DFT results

Task: estimate the r2SCAN ΔSCF result for a complex of a missing In atom and a Ga-on-Zn antisite in InGaZnO4 (No. 10) (Ga and Zn ordered in rows, charge -2, on the In site with 6 O at 2.15 to 2.21 Å, atom: O with 1 Zn at 1.88 Å and 2 In at 2.06 Å, 2.4 Å from the defect) (remark: such values missed their lab check).
Answer: core-level O 1s binding-energy shift (relative to the same site in the perfect crystal) -1.58 eV, core-level O 1s binding-energy shift (relative to the mean over O's sites in the perfect crystal) -1.82 eV, initial-state part of the O 1s shift (relative to the same site in the perfect crystal) -1.71 eV and final-state (screening) part of the O 1s shift (relative to the same site in the perfect crystal) 0.13 eV

Task: estimate the PBEsol ΔSCF on HSE06 geometries result for an O atom (bonded to 1 H at 0.97 Å and 2 Al at 1.85 to 2.05 Å; bonded to the added H; 3.9 Å into the amorphous Al2O3 from the interface at the N face (000-1) of GaN) at interstitial H (charge +1; 3.5 Å into the amorphous Al2O3 from the interface at the N face (000-1) of GaN) in a stack of (0001) GaN capped with Al2O3 (remark: atoms' shifts narrowly missed their lab check; one small model of the interface; the glass has partly ordered; includes a wider rearrangement of the stack).
Answer: core-level O 1s binding-energy shift (relative to the same atom without the defect) 1.60 eV, initial-state part of the O 1s shift (relative to the same atom without the defect) 1.09 eV and final-state (screening) part of the O 1s shift (relative to the same atom without the defect) 0.51 eV

Task: estimate the PBEsol ΔSCF on r2SCAN+rVV10 geometries result for an O atom (bonded to Ru, and to Hf of the surface) of intact adsorbed RuO4 on fluorinated monoclinic HfO2(-111) surface (18.3 F/nm²) (surface coverage 0.76 nm⁻²) (remark: not checked against measurements; the surface is metastable, as it has a lower form; a bond of the surface opens; less sure, as electrons probably drifted into a level that the hole pulls down).
Answer: core-level O 1s binding-energy shift (relative to O bonded to Ru in gaseous RuO4) -0.32 eV

Task: estimate the HSE06 ΔSCF on r2SCAN geometries result for a complex of a missing Al atom and Ga substituting for Al in sapphire (Al2O3) (charge -3, atom: O with 2 Al at 1.76 to 1.83 Å and 1 Ga at 1.80 Å, 1.8 Å from the defect) (remark: such values missed their lab check).
Answer: core-level O 1s binding-energy shift (relative to the perfect crystal) -1.92 eV

Q: What does HSE06 ΔSCF on r2SCAN+rVV10 geometries give for an O atom (bonded to Si and Cl of the surface) of reacted atomic O (turned into ClO (with Cl from the slab, on Si)) on α-cristobalite-type SiO2(101) with a surface chlorine concentration of 4.9 × 10¹⁸ atoms m⁻² (surface coverage 0.61 nm⁻²) (remark: not checked against measurements; other products may be lower; less sure, as electrons probably drifted into a level that the hole pulls down)?
A: The core-level O 1s binding-energy shift (relative to O bonded to 2 H in gaseous H2O) is -0.55 eV.

Q: What does LAK ΔSCF on r2SCAN geometries give for an O atom (bonded to 2 Hf at 1.99 Å with an angle of 109°; 2.0 Å from the defect's centre; 1.8 Å into the monoclinic HfO2(010) from the electrode's outer plane) at a W vacancy (in the electrode's outer plane) in a stack of monoclinic HfO2(010) between W(110) electrodes with 5.6 more O per nm² (remark: atoms' shifts narrowly missed their lab check; one small model of the interface; the shift's zero is unsure by a few tenths of an eV)?
A: The core-level O 1s binding-energy shift (relative to the mean line 3 to 5.5 Å from the metal in the monoclinic HfO2(010) without the defect) is -0.79 eV.

Q: What does r2SCAN ΔSCF give for an O atom (neighbours Zn at 1.94 Å (which has 4 O), Zn at 2.01 Å (5 O), Zn at 2.04 Å (4 O), In at 2.05 Å (4 O)) in amorphous In-Ga-Zn oxide (In:Ga:Zn = 5:1:6) (defect-free, quenched sample 4) (remark: not checked against measurements; a learned potential made the glass)?
A: The core-level O 1s binding-energy shift (relative to its element's mean in the defect-free film) is 0.27 eV.

Q: What does HSE06 ΔSCF on r2SCAN geometries give for an O atom (neighbours Ga at 1.86 Å (which has 4 O), Ga at 1.99 Å (4 O), Zn at 2.00 Å (4 O), In at 2.38 Å (5 O); 2.38 Å from the defect) at an O vacancy holding one H (charge +1; as H on metal; the missing O was bonded to 2 In and 1 Ga; nearest metals Ga at 1.8 Å, In at 2.1 Å, In at 2.2 Å, Ga at 3.1 Å and Ga at 3.2 Å) in amorphous In-Ga-Zn oxide (In:Ga:Zn = 1:3:2) (remark: not checked against measurements; a learned potential made the glass; without the cell's charged background, about 0.2 eV higher per unit of positive charge)?
A: The core-level O 1s binding-energy shift (relative to its element's mean in the defect-free film) is 0.56 eV.

Task: estimate the r2SCAN ΔSCF result for a complex of the O interstitial and Ge on a lattice site in c-Si (charge 0, atom: O with 2 Si at 1.61 Å, part of the defect) (remark: such values missed their lab check; one k-point can split like atoms by about 0.3 eV).
Answer: core-level O 1s binding-energy shift (relative to interstitial O at charge 0) 0.02 eV, initial-state part of the O 1s shift (relative to interstitial O at charge 0) 0.03 eV and final-state (screening) part of the O 1s shift (relative to interstitial O at charge 0) -0.01 eV

Q: What does PBEsol ΔSCF on r2SCAN geometries give for an O atom (bonded to 5 Ti at 2.08 to 2.33 Å; 0.1 Å from the defect's centre; in the electrode's outer plane) at an N vacancy (in the electrode's outer plane) in a stack of O-enriched TiN(001)/monoclinic ZrO2(010)/TiN(001) heterostructure (O excess of 5.5 nm⁻²) (remark: atoms' shifts narrowly missed their lab check; one small model of the interface; includes a wider rearrangement of the stack; atoms move off their sites; the shift's zero is unsure by a few tenths of an eV)?
A: The core-level O 1s binding-energy shift (relative to the mean line 3 to 5.5 Å from the metal in the monoclinic ZrO2(010) without the defect) is -0.05 eV, the initial-state part of the O 1s shift (relative to the mean line 3 to 5.5 Å from the metal in the monoclinic ZrO2(010) without the defect) is 0.75 eV and the final-state (screening) part of the O 1s shift (relative to the mean line 3 to 5.5 Å from the metal in the monoclinic ZrO2(010) without the defect) is -0.80 eV.

Task: estimate the PBEsol ΔSCF on r2SCAN+rVV10 geometries result for an O atom (in ClMoO2; bonded to Mo) of the adsorbed product of the step MoO2Cl2 → MoO2Cl* + Cl* on clean Pt(111) (surface coverage 0.94 nm⁻²) (remark: not checked against measurements; the program warned about the relaxation's electronic state; the product may have lower forms).
Answer: core-level O 1s binding-energy shift (relative to O bonded to Mo in gaseous MoO2Cl2, after adding the adsorbate-free surface's work function) -2.79 eV

Q: What does HSE06 ΔSCF on r2SCAN geometries give for the O atom (of those within 4 Å) whose 1s level changes most at an O vacancy (charge +2) in amorphous phase of In-Ga-Zn-O with 1:4:1 cation stoichiometry (remark: not checked against measurements; a learned potential made the glass; without the cell's charged background, about 0.2 eV higher per unit of positive charge; some sites include a lasting rearrangement of the glass)?
A: The core-level O 1s binding-energy shift (relative to its element's mean in the defect-free film, mean over 8 sites) is 0.31 eV, the core-level O 1s binding-energy shift (relative to its element's mean in the defect-free film, lowest of 8 sites) is -0.68 eV and the core-level O 1s binding-energy shift (relative to its element's mean in the defect-free film, highest of 8 sites) is 1.28 eV.